Calculated properties

Crystal, Space group, Functional, Remark, Formation energy [eV/atom]
rhombohedral ScGe3S6H3, "R3m, #160", r2SCAN, -, -0.28
In3Sn5, Pmmm, PBEsol+D3(BJ), doubtful: it includes the strain energy of another functional's geometry, -0.03